Computed values

* strontium silver hafnium fluoride (SrAg₂HfF₈) [Pmmm]: DFT-r2SCAN hole effective mass along the b axis 7.3 m_e
* ErScO₂Te [P2₁/m]: DFT-r2SCAN hole effective mass along the b axis 0.20 m_e, hole effective mass mh* normal to the (001) plane 1.5 m_e, mh* (∥ a) 9.3 m_e